Simulation summary

With r2SCAN+rVV10, we obtain for the reaction SiH3Cl(g) → SiH3* + Cl* (dissociative adsorption; SiH3 goes to the Ge atom and Cl to the Si atom) at the two atoms of one dimer (bare Si and bare Ge) on H/Si(001)-(2×1), H-covered everywhere but the reaction site (2.36 nm² slab cell) a R(Si-Ge) in the transition-state geometry, new bond of 2.95 Å, a R(Cl-Si) in the transition-state geometry, new bond of 2.31 Å, a TS bond length of the Si–Cl bond that is cleaved of 2.26 Å and a lower bound on ν_imag at the transition state of 144 cm-1. Calculations on gaseous Zn(C2H5)(acac) (acac: acetylacetonate) with PBE0-D3(BJ) yield a total dipole moment of 2.96 D, a HOMO energy of -6.92 eV, a theoretical ε_LUMO − ε_HOMO of 5.54 eV, a ZPE of 465.3 kJ mol⁻¹ and a standard entropy S° at 298 K of 476 J/(mol K). With rev-vdW-DF2, we obtain for cyclo[CH(CH2CH3)CH2CH2CH2CH2]* ⟶ cyclo[C(CH2CH3)CH2CH2CH2CH2]* + H* on CoSi2(111) with Si termination (remark: this method missed its lab check) an activation energy from the adsorbed reactant of 1.22 eV and an ETS relative to the gas-phase reactant of 0.68 eV. Calculations on an O atom (bonded to 3 In and 1 Zn at 2.01 to 2.23 Å) in amorphous In-Ga-Zn oxide (In:Ga:Zn = 3:2:1) (defect-free, quenched sample 2) with LAK on r2SCAN geometries (remark: such values missed their lab check; a learned potential made the glass) yield an oxygen-17 quadrupolar coupling C_Q of 3.77 MHz. Calculations on a Mg-for-Ga substitution in gallium phosphide (-1 charge state, 1 × 10²⁰ defects per cm³, excluding phonon scattering by free carriers) with PBEsol (partly with r2SCAN force constants) + T-matrix and Boltzmann transport (remark: the same calculation in r2SCAN missed its lab check on dopants that give free carriers; the defect's scattering is probably a little low) yield a lattice contribution to the thermal conductivity at 200 K of 76.0 W/(m K), a lattice contribution to the thermal conductivity at 400 K of 40.5 W/(m K) and a lattice contribution to the thermal conductivity at 600 K of 27.4 W/(m K). With TASK on r2SCAN geometries, we obtain for the antiphase domain boundary on (110) in cubic aluminum nitride (space group No. 216) (rigidly shifted along the boundary plane from the ideal structure, periodicity 30 Å) (remark: not checked against measurements) a theoretical band gap of the perfect crystal of 4.663 eV. Calculations on the symmetrical tilt grain boundary (22-41)[1-100] in hcp ruthenium with RPBE (remark: the same calculation in r2SCAN missed its lab check) yield an EGB of 1.719 J m-2. Calculations on one H2 molecule in amorphous Ta2O5 (at one cell's lowest site, centred 2.59 Å from the nearest atom of the undisturbed glass, closest contact H to O 2.36 Å) with PBE0-D3(BJ) on r2SCAN+rVV10 geometries (remark: not checked against measurements; a learned potential made the glass) yield a ΔE_sol (free gas → dissolved state, negative if exothermic) of -0.11 eV. Calculations on orthorhombic C2Lu2Re (space group No. 62) (r2SCAN-relaxed structure, b < a < c) with DFT (PBEsol) yield an average Fermi velocity of 3.72 ×10⁵ m/s. Calculations on wurtzite-type Al0.75Sc0.25N with yttrium substituted on 16.7% of the cation sites (zero pressure, one Al28Sc12Y8N48 SQS) with r2SCAN+rVV10 (remark: this method missed its lab check) yield a squared thickness-mode coupling factor k_t² of 20.7 %. With r2SCAN+rVV10, we obtain for the MoCl5 adsorption complex on OH-covered amorphous Al2O3, with 7.2 OH groups/nm² (molecularly adsorbed at 0.90 per nm²) (remark: one small patch, and a learned potential made the glass; the surface is metastable, as it has a lower form) a q_ads (Bader, net) of -0.19 e, a ΔE_vac on adsorption of 0.75 eV and an unsigned net spin moment of the adsorbate by Hirshfeld population analysis of 1.01 μ_B. Calculations on an O atom (neighbours Zn at 1.92 Å (which has 4 O), Zn at 1.94 Å (4 O), In at 2.04 Å (5 O)) in reduced-density amorphous InGaZnO4 (ρ = 4.75 g cm⁻³) (no defects, quench #1, broadening = 1 eV, energy calibrated to expt. ZnO peak) with r2SCAN with half a core hole (remark: such values missed their lab check; a learned potential made the glass) yield an onset energy of the oxygen K-edge NEXAFS spectrum at the 0.25 Mb level of 531.19 eV, a center of mass of the O K-edge XAS spectrum between 528 and 548 eV of 538.72 eV, an E_peak (O K-edge XAS, peak 1 of 3) of 533.7 eV, an energy of the 2nd of 3 maxima in the oxygen K-edge X-ray absorption spectrum of 537.1 eV and an energy of the 3rd of 3 absorption maxima at the oxygen K edge of 544.8 eV. With r2SCAN ΔSCF, we obtain for an In atom (with a share of the trapped electrons; neighbours O at 2.17, 2.20, 2.26 and 2.28 Å; nearest metal In at 3.18 Å; 5.02 Å from the defect) at interstitial H (charge -1; as a hydroxyl; nearest metals Zn at 2.5 Å, In at 2.7 Å, In at 2.7 Å, In at 2.9 Å and Ga at 3.1 Å) in amorphous indium gallium zinc oxide with an atomic ratio of In:Ga:Zn = 4:2:3 (remark: not checked against measurements; a learned potential made the glass; it may ionize in a larger cell; metals trap two of the electrons, and in HSE06 such forms are almost never as stable as charge +1; without the cell's charged background, about 0.2 eV higher per unit of positive charge) an In 3d core-level binding energy shift relative to the In average in the defect-free film of -0.36 eV. With PBEsol on r2SCAN+rVV10 geometries, we obtain for a t-HfO2 (100) slab in vacuum (P42/nmc, 8 cation layers) (3 adsorbed H2O per face per 37 Å² surface unit cell, indices based on a 3.6 × 3.6 × 5.2 Å unit cell) (remark: the same calculation in r2SCAN+rVV10 missed its lab check; it may have no barrier to the lower form; only metastable) a specific surface energy (mean of both faces, relative to the crystal and free H2O at 0 K) of -0.32 J m-2. Calculations on a substitutional Zn impurity adjacent to a substitutional Sb impurity in silicon (charge 0, spin 1/2, about Cs symmetry, nucleus: Si with 1 Zn at 2.32 Å and 3 Si at 2.33 to 2.34 Å, 4.01 Å from the atom with the most spin) with PBEsol on HSE06 geometries (remark: probably depends on the cell's size; rough, as it's sensitive to the k-mesh; the isotropic part lacks core polarization) yield a Fermi-contact hyperfine coupling a for silicon-29 of 5.25 MHz and a ²⁹Si anisotropic hyperfine parameter b (with A∥ = a + 2b) of -1.23 MHz. Calculations on an O atom (neighbours Zn at 2.06 Å (which has 4 O), Zn at 2.07 Å (5 O), In at 2.07 Å (5 O), In at 2.19 Å (5 O); 2.52 Å from the defect) at an O vacancy (charge +2; the missing O was bonded to 3 In and 1 Zn; nearest metals Zn at 2.1 Å, In at 2.4 Å, In at 2.6 Å, In at 2.7 Å and Zn at 2.8 Å) in amorphous indium-zinc oxide (1:1 In:Zn) with r2SCAN with half a core hole (remark: such values missed their lab check; a learned potential made the glass) yield a shift in the O K-edge absorption threshold with respect to the same atom without the defect of -0.43 eV and an O K-edge absorption centroid shift relative to the same atom without the defect of -0.28 eV. Calculations on the reaction C3H10NSi* + H2 → C3H11NSi + H* at a full inhibitor layer of hexamethyldisilazane (bound by SiMe3(NHSiMe3) → SiC3H10N* + SiC3H9*; 1.3 per nm²) on clean Mo(110) surface (lateral cell area: 1.54 nm²) with RPBE//r2SCAN+rVV10 (remark: r2SCAN+rVV10 missed its lab check on layers' densities and losses) yield a reaction energy with the products still adsorbed, referenced to the separated reactants of -0.27 eV, an E(separated products) − E(separated reactants) of -0.45 eV and a desorption energy of the gaseous by-product of -0.18 eV. With HSE06 on r2SCAN geometries, we obtain for SiGe (space group F-43m) doped with 7.3×10²⁰ cm⁻³ B occupying 3.12% of the Si sublattice (periodically doped ordered alloy, neutral impurities, r2SCAN cell parameters from before doping, excluding SOC) (remark: this method missed its lab check) an optical m* (undoped host, RBA, same hole density p) of 0.323 m_0 and an unscreened plasma frequency ħω_p (rigid-band model of the undoped host, same hole density) of 1.77 eV. With HSE06+D3(BJ), we obtain for an O dangling bond (backed by two Hf) with added H near the interface of amorphous HfO2 on monolayer WSe2 (1.0 Å into the amorphous HfO2 from interface 2) (remark: one site in one model; a lower structure may be missing; not checked against measurements) a binding energy (positive if bound) relative to a free H atom (Fermi level at the VBM of monolayer WSe2) of 4.05 eV, a binding energy (positive if bound) relative to a free H atom (Fermi level at mid-gap of monolayer WSe2) of 3.18 eV and a binding energy (positive if bound) relative to a free H atom (Fermi level at the CBM of monolayer WSe2) of 2.30 eV. Calculations on a Ga atom (bonded to 5 O; 3.58 Å from the defect) at an O vacancy holding one H (charge +1; as H on metal; the missing O was bonded to 1 In and 2 Ga; nearest metals Ga at 1.8 Å, Ga at 2.2 Å, In at 2.5 Å, Ga at 2.8 Å and In at 3.6 Å) in amorphous indium-gallium oxide (1:1 In:Ga) with LAK on r2SCAN geometries (remark: such values missed their lab check; a learned potential made the glass) yield a ⁷¹Ga quadrupole coupling C_Q (eQV_zz/h) of 13.9 MHz. Calculations on TiH(NH)F on N/Ti-terminated TiN(100) with rev-vdW-DF2 yield a d_min(Ti–N), adsorbate Ti to surface N of 1.93 Å, a minimum Ti-Ti bond length between adsorbate and surface of 2.83 Å, a d_min(F–Ti), adsorbate F to surface Ti of 2.29 Å, a d_min(H–Ti), adsorbate H to surface Ti of 1.94 Å, a d_min(N–Ti), adsorbate N to surface Ti of 2.16 Å and an intra-adsorbate Ti–F bond length of 1.92 Å. With ωB97X-D3(BJ), we obtain for gaseous TaF5(AsH3)⁻ (doublet, anion of: (arsine)pentafluorotantalum) a distance from the Ta centre to the nearest ligand F atom of 1.930 Å, a center-to-ligand d_max(Ta–F) of 1.992 Å, a distance between Ta and As of 2.687 Å, a smallest As–Ta–F bond angle of 79 °, a widest As–Ta–F angle of 180 ° and a smallest F–Ta–F valence angle of 87 °. Calculations on gaseous Mo(PhEt)2 (PhEt: ethylbenzene) with ωB97M-V//PBE0-D3(BJ) yield a ground-state spin multiplicity, M = 2S + 1 of 1. With B2GP-PLYP-D3(BJ)//ωB97X-D3(BJ), we obtain for the electron-induced heterolytic cleavage SeHF → SeH⁺ + F⁻ in the gas phase (remark: not checked against measurements) a thermochemical threshold Eth(0 K) of 9.56 eV. Calculations on a Hf atom (in Cl3Hf; bonded to 3 Cl, and to 2 O of the surface) of the adsorbed product of the step HfCl4 → HfCl3* + Cl* on clean m-ZrO2(-111) (0.75 nm⁻² coverage) with r2SCAN on r2SCAN+rVV10 geometries (remark: the product may have lower forms) yield a ground-state QTAIM charge of Hf of 2.43 e, an atoms-in-molecules (AIM) charge on Hf with the core vacancy present and its charge counted of 2.48 e and a number of electrons gained by the adsorbate on core-hole formation from Bader analysis, which overestimates the charge transfer of 0.46. With ωB97M-V/SMD//B3LYP-D4, we obtain for the aqueous cleavage of the Si-O bond of Si(CH3)3-OSi(OH)3 (a cluster model of a silylated oxide or low-k film) by two HF (extra explicit H2O: 3, etchant: 1 mol/L, preassociated, pathway: direct, no adduct) (remark: this method missed its lab check; the change with temperature is unreliable) a ΔG‡(80 °C, largest rise from reactants or any earlier minimum) of 102.2 kJ mol⁻¹ and a log10 of the Eyring rate constant per bond (s⁻¹) at 80 °C and 1 M preassociated etchant of -2.2. Calculations on gaseous [FeBr2]2 with PBE0-D3(BJ) (remark: a ground state's spin is unsure) yield a closest Fe-Br separation between the central atom and its ligands of 2.269 Å, a longest center-to-ligand Fe-Br distance of 2.440 Å, an IAO atomic charge at the Fe centre of 1.10 e, a net atomic charge of the central iron atom by Bader partitioning of 1.14 e and a M–M distance, where M is the central atom of 3.097 Å. Calculations on the (001) surface of Rh2Si (space group Pnma) (outer planes as cut: Rh/Si/Rh/Rh at depths of 0.0/0.7/0.9/2.0 Å, axes: 5.5 × 3.9 × 7.4 Å) with RPBE//rev-vdW-DF2 (remark: not checked against measurements) yield a specific surface energy of 1.84 J m-2. Calculations on the gas-phase reaction SiCl2(NHMe2) → SiCl2 + HNMe2 with PBE0-D3(BJ) yield a Si-N bond length to the leaving ligand in the reactant of 2.027 Å, a total WMBO to the leaving ligand of 0.54, a relaxed force constant (1/compliance constant) of the scissile bond of 107 N/m, a total Bader charge of the departing ligand in the reactant complex of 0.04 e and an electronic dissociation energy to frozen fragments of 144 kJ mol⁻¹. Calculations on a slab model of the orthorhombic Pca21 Hf0.5Zr0.5O2 (010) surface (free-standing, 4 cation layers) (polarization along the c axis, alternating Hf/Zr layers, coverage of 2 H2O per 27 Å² on each surface) with r2SCAN on r2SCAN+rVV10 geometries (remark: not checked against measurements; sensitive to the arrangement of H) yield an absolute vacuum-level difference between the two surfaces of 0.00 eV. With HSE06-D3(BJ)//r2SCAN+rVV10, we obtain for the reaction O-H* + SiH2(NEt2)2 → O-SiH2(NEt2)* + HNEt2 (SiH2(NEt2)2 = bis(diethylamino)silane) on methylated amorphous SiO2 (a model of SiOCH), with 2.8 Si-CH3 and 1.4 OH per nm² (1.45 nm² cell) (remark: r2SCAN+rVV10 missed its lab check on barriers; a higher saddle may lie on the way; one patch of a glass that a learned potential made; the slab may have a lower form) a reaction barrier from the adsorbed state of 0.47 eV and a ΔETS (vs. separated reactants) of -0.63 eV. With LAK on r2SCAN geometries, we obtain for an O atom (bonded to 2 Ga and 1 Zn; 2.71 Å from the defect) at an O vacancy holding two H (charge +2; as one H on metal and a hydroxyl; the missing O was bonded to 2 Ga and 1 Zn; nearest metals Ga at 1.7 Å, Zn at 1.9 Å, Ga at 2.5 Å, Ga at 3.1 Å and In at 3.5 Å) in amorphous In-Ga-Zn oxide (In:Ga:Zn = 1:3:2) (remark: such values missed their lab check; a learned potential made the glass) an oxygen-17 quadrupolar coupling C_Q of 4.42 MHz.